First-principles data

When an O atom (bonded to 3 In; 3.74 Å from the defect) at interstitial H (charge +1; as a hydroxyl; nearest metals In at 2.4 Å, In at 2.6 Å, In at 2.7 Å, In at 2.9 Å and In at 3.0 Å) in amorphous In2O3 is calculated with r²SCAN (remark: such values missed their lab check; a learned potential made the glass), the quadrupole coupling C_Q of ¹⁷O is 4.85 MHz and the field-gradient asymmetry η is 0.62.